Computed values

Calculations on MgSnO3 (P21/m, monoclinic) with MACE-MPA-0 (machine-learned potential) yield a volume per atom of 13.6 Å³ per atom. With PBEsol, we obtain for HfZrPtN (P-6m2) a stiffness matrix element C33 of 343.8 GPa, a stiffness matrix element C44 of 84.53 GPa, a Poisson's ratio (Voigt–Reuss–Hill average) of 0.366, an isotropic aggregate V_P of 4.654 km s⁻¹, a speed of sound (shear waves, polycrystal) of 2.139 km s⁻¹ and a Debye temperature Θ_D from the average sound velocity of 289.9 K. Calculations on TiCrSi3C5 (P3m1, trigonal) with r²SCAN (remark: without LO-TO splitting) yield a highest phonon wavenumber at q = 0 (without LO–TO splitting) of 830 1/cm. Calculations on Tl4AsBi3 (P-43m, cubic) with HISS yield a Poisson's ratio (Voigt–Reuss–Hill average) of 0.330, an isotropic aggregate V_P of 2.590 km s⁻¹, a speed of sound (shear waves, polycrystal) of 1.305 km s⁻¹ and a Debye temperature Θ_D from the average sound velocity of 130.6 K. Calculations on LiRhTe2 (P-3m1, trigonal) with PBEsol (remark: without LO-TO splitting) yield a highest phonon wavenumber at q = 0 (without LO–TO splitting) of 327 1/cm. Calculations on AgGa2PSe2 (I-4m2) with r²SCAN yield a heat of formation of -0.51 eV atom⁻¹. With LDA, we obtain for Co2CrS4 (P-42m, tetragonal) (remark: doubtful: it relaxed to a cell whose proportions differ from the given one's by over 8%) a heat of formation of -0.63 eV atom⁻¹. With PBEsol, we obtain for CoCu2 (C2/m, monoclinic) (cell parameters taken from IrCu2) a mean nearest-neighbor separation of 2.488 Å and a mean distance d_avg of the 12 nearest atoms from the Co site of 2.589 Å.